## orthorhombic AlAgMg2 (Pmmm)
r2SCAN meta-GGA results
minimum magnesium–silver bond distance d_min: 2.89 angstrom
minimum magnesium–aluminum bond distance d_min: 2.93 angstrom

## orthorhombic ZnCuTiZr (Pma2)
r2SCAN meta-GGA results
minimum titanium–copper bond distance d_min: 2.56 angstrom
minimum titanium–zinc bond distance d_min: 2.71 angstrom
minimum zirconium–copper bond distance d_min: 2.75 angstrom

## monoclinic In3Ti4Zr2 (C2/m)
r2SCAN meta-GGA results
closest In–In contact distance: 2.89 angstrom
closest Ti–Ti contact distance: 2.91 angstrom
minimum zirconium–indium bond distance d_min: 2.95 angstrom

## Fe2CoRh9 (P4/mmm)
r2SCAN meta-GGA results
minimum cobalt–rhodium bond distance d_min: 2.65 angstrom
closest Rh–Rh contact distance: 2.65 angstrom
minimum iron–rhodium bond distance d_min: 2.67 angstrom

## La4N2BrCl (P-6m2)
r2SCAN meta-GGA results
minimum lanthanum–nitrogen bond distance d_min: 2.56 angstrom
minimum lanthanum–chlorine bond distance d_min: 3.12 angstrom
minimum lanthanum–bromine bond distance d_min: 3.24 angstrom

## CaZn3O4 (Amm2)
r2SCAN meta-GGA results
minimum zinc–oxygen bond distance d_min: 1.91 angstrom
minimum calcium–oxygen bond distance d_min: 2.20 angstrom

## monoclinic Mg2CaSrCl8 (P2/m)
r2SCAN+rVV10 results
minimum magnesium–chlorine bond distance d_min: 2.48 angstrom
minimum calcium–chlorine bond distance d_min: 2.69 angstrom
minimum strontium–chlorine bond distance d_min: 2.83 angstrom

## tetragonal Zn6NbZr (P4/mmm)
r2SCAN meta-GGA results
minimum niobium–zinc bond distance d_min: 2.76 angstrom
closest Zn–Zn contact distance: 2.76 angstrom
minimum zirconium–zinc bond distance d_min: 2.81 angstrom

## orthorhombic ZrK2F6 (Cmcm)
r2SCAN meta-GGA results
minimum zirconium–fluorine bond distance d_min: 2.04 angstrom
minimum potassium–fluorine bond distance d_min: 2.70 angstrom

## tetragonal Ga2Pd5MgCa2 (P4/mbm)
r2SCAN meta-GGA results
minimum palladium–gallium bond distance d_min: 2.53 angstrom
minimum calcium–gallium bond distance d_min: 2.82 angstrom
minimum magnesium–palladium bond distance d_min: 2.84 angstrom

## CsBe2(HPO4)(PO4) (P-1)
r2SCAN meta-GGA results
minimum hydrogen–oxygen bond distance d_min: 0.99 angstrom
minimum phosphorus–oxygen bond distance d_min: 1.50 angstrom
minimum beryllium–oxygen bond distance d_min: 1.57 angstrom
minimum cesium–oxygen bond distance d_min: 3.05 angstrom

## Nb2CoRu5B2 (P4/mbm)
r2SCAN meta-GGA results
minimum ruthenium–boron bond distance d_min: 2.16 angstrom
minimum cobalt–ruthenium bond distance d_min: 2.56 angstrom
minimum niobium–boron bond distance d_min: 2.59 angstrom